Computed values

## CdBeTe2 (Pmc21), (100) surface, ending in BeTe over CdTe, from the bulk band edges
r2SCAN+rVV10 results
ionization energy: 5.32 eV

## β-silicon nitride, interstitial Al (Al_i) diffusion, triply positive
hybrid DFT (HSE06) results
remark: this method missed its lab check
[0 0 1] migration barrier: 0.23 eV